Formula, Symmetry, Method, Remark, Result
NaH2PO4·H2O, No. 33, r2SCAN, -, C11 64.8 GPa; C12 27.3 GPa; C13 20.1 GPa; C22 68.3 GPa; C23 23.5 GPa; C33 48.0 GPa
C13H12Br2N4OPb, No. 2, r2SCAN+rVV10, -, C44 22.8 GPa; C55 9.6 GPa; C66 7.6 GPa; C14 -5.2 GPa; C15 4.4 GPa; C16 -5.4 GPa
GaCrV2O6, No. 146, r2SCAN+U, -, C15 -19.5 GPa
CuMg2O3, No. 12, r2SCAN, -, C46 -22.7 GPa
Pd4SnSi3, Pm, r2SCAN, -, C46 0.6 GPa
C14 MoFe2, -, r2SCAN, -, C11 350 GPa; C12 129 GPa; C13 126 GPa; C33 361 GPa; C44 99.4 GPa
LaMoO4, I41/a, r2SCAN+U, elastically unstable, C16 39.7 GPa
C16H10N4, C2, r2SCAN+rVV10, -, C46 1.4 GPa
ScZr4, Imma, r2SCAN, -, C44 25.8 GPa; C55 46.2 GPa; C66 53.0 GPa
C16H20O, No. 4, r2SCAN+rVV10, -, C46 1.3 GPa
C2H8Cl5Hg2N, No. 14, r2SCAN+rVV10, -, C44 6.0 GPa; C55 5.8 GPa; C66 5.3 GPa; C15 -1.3 GPa; C25 -0.7 GPa; C35 3.6 GPa
FeNi5, No. 38, r2SCAN, -, C11 386 GPa; C12 129 GPa; C13 129 GPa; C22 337 GPa; C23 164 GPa; C33 346 GPa
Mn4FeC2, C2, r2SCAN, -, C11 241 GPa; C12 58.4 GPa; C13 64.0 GPa; C22 245 GPa; C23 74.0 GPa; C33 298 GPa
LaRu2IrB2, No. 65, r2SCAN, -, C44 89.9 GPa; C55 114 GPa; C66 130 GPa
La5Pt2Ge5, No. 12, r2SCAN, -, C44 24.2 GPa; C55 22.4 GPa; C66 43.9 GPa; C15 5.8 GPa; C25 -4.7 GPa; C35 3.2 GPa
C12H2AgCl2N4, No. 13, r2SCAN+rVV10, -, C44 6.0 GPa; C55 10.2 GPa; C66 10.4 GPa; C15 -0.2 GPa; C25 -0.8 GPa; C35 5.0 GPa
NiPdTaTe3, No. 11, r2SCAN+rVV10, -, C44 36.9 GPa; C55 19.9 GPa; C66 15.2 GPa; C15 5.4 GPa; C25 11.5 GPa; C35 24.7 GPa
CaYMn2O6, No. 31, r2SCAN+U, -, C11 277 GPa; C12 147 GPa; C13 152 GPa; C22 273 GPa; C23 126 GPa; C33 289 GPa
YSc6S8, No. 225, r2SCAN, -, C11 207 GPa; C12 31.5 GPa; C44 49.1 GPa
Ba2PdAu3, Pmm2, r2SCAN, -, C44 14.3 GPa; C55 20.0 GPa; C66 20.9 GPa
Bi2AlCrO6, No. 146, r2SCAN+U, -, C15 -0.7 GPa
NbOBr3, No. 113, r2SCAN+rVV10, -, C11 20.9 GPa; C12 13.0 GPa; C13 7.4 GPa; C33 82.7 GPa; C44 11.0 GPa; C66 12.2 GPa
AuInS2, Ibam, r2SCAN+rVV10, -, C11 65.6 GPa; C12 26.6 GPa; C13 18.9 GPa; C22 32.9 GPa; C23 8.9 GPa; C33 81.3 GPa
NdRu2P2, No. 139, r2SCAN, -, C11 321 GPa; C12 123 GPa; C13 77.7 GPa; C33 70.8 GPa; C44 62.2 GPa; C66 153 GPa
Ni4CoFeS8, No. 216, r2SCAN, -, C11 121 GPa; C12 69.4 GPa; C44 44.8 GPa
Ca2ZrSe4, Pbam, r2SCAN+rVV10, -, C11 88.9 GPa; C12 45.4 GPa; C13 32.3 GPa; C22 68.0 GPa; C23 39.9 GPa; C33 103 GPa
ZnCoTe3O8, No. 5, r2SCAN+U, -, C11 74.7 GPa; C12 37.8 GPa; C13 35.3 GPa; C22 111 GPa; C23 23.8 GPa; C33 88.5 GPa
ordered PtCd0.5Zn0.5, No. 123, r2SCAN, -, C11 276 GPa; C12 105 GPa; C13 149 GPa; C33 231 GPa; C44 71.6 GPa; C66 52.9 GPa
Ni2CrSnO6, No. 146, r2SCAN+U, -, C11 331 GPa; C12 160 GPa; C13 144 GPa; C33 302 GPa; C44 100 GPa; C14 -5.1 GPa
Nb2Fe3Al, No. 194, r2SCAN, -, C11 333 GPa; C12 97.3 GPa; C13 78.0 GPa; C33 306 GPa; C44 59.1 GPa
Y2Sc3Sn4, No. 14, r2SCAN, -, C46 4.8 GPa
Sr2Ir2Zn3Ga, No. 8, r2SCAN, -, C44 38.0 GPa; C55 23.0 GPa; C66 20.7 GPa; C15 -4.2 GPa; C25 2.1 GPa; C35 3.4 GPa